{"compound": "InAu5", "space_group": "#65", "method": "DFT (r2SCAN)", "CIE 1976 lightness": 86, "CIELAB red-green coordinate a*": 2, "CIELAB b*": 11, "chroma (C*ab)": 11}
{"compound": "Ir6LaSi4", "space_group": "#187", "method": "DFT (r2SCAN)", "CIE 1976 lightness": 76, "CIELAB red-green coordinate a*": -2, "CIELAB b*": 2, "chroma (C*ab)": 3}
{"compound": "Ga2LaCa", "space_group": "#38", "method": "DFT (r2SCAN)", "CIE 1976 lightness": 77, "CIELAB red-green coordinate a*": -3, "CIELAB b*": -1, "chroma (C*ab)": 3}
{"compound": "Ir2Ca3C", "space_group": "#15", "method": "DFT (r2SCAN)", "CIE 1976 lightness": 71, "CIELAB red-green coordinate a*": 1, "CIELAB b*": 4, "chroma (C*ab)": 4}
{"compound": "Li4MgPt2Zn", "space_group": "P-4m2", "method": "DFT (r2SCAN)", "CIE 1976 lightness": 87, "CIELAB red-green coordinate a*": -2, "CIELAB b*": 11, "chroma (C*ab)": 11}
{"compound": "RuCrVTa", "space_group": "#216", "method": "DFT (r2SCAN)", "CIE 1976 lightness": 83, "CIELAB red-green coordinate a*": 1, "CIELAB b*": 0.00, "chroma (C*ab)": 1}
{"compound": "Bi2Au2Ba", "space_group": "#11", "method": "r²SCAN+rVV10", "CIE 1976 lightness": 75, "CIELAB red-green coordinate a*": 2, "CIELAB b*": -4, "chroma (C*ab)": 4}
{"compound": "Cu2GeTe2", "space_group": "C2/c", "method": "r²SCAN+rVV10", "CIE 1976 lightness": 77, "CIELAB red-green coordinate a*": 1, "CIELAB b*": 3, "chroma (C*ab)": 4}
{"compound": "Zn5Mg", "space_group": "#65", "method": "DFT (r2SCAN)", "CIE 1976 lightness": 94, "CIELAB red-green coordinate a*": 3, "CIELAB b*": 4, "chroma (C*ab)": 5}
{"compound": "Al2Au2Cu3", "space_group": "#12", "method": "DFT (r2SCAN)", "CIE 1976 lightness": 83, "CIELAB red-green coordinate a*": 0.00, "CIELAB b*": 3, "chroma (C*ab)": 3}
{"compound": "EuSi", "space_group": "#63", "method": "DFT (r2SCAN)", "CIE 1976 lightness": 68, "CIELAB red-green coordinate a*": -4, "CIELAB b*": 1, "chroma (C*ab)": 4}
{"compound": "AlRh3Mg2", "space_group": "#65", "method": "DFT (r2SCAN)", "CIE 1976 lightness": 78, "CIELAB red-green coordinate a*": -1, "CIELAB b*": 3, "chroma (C*ab)": 3}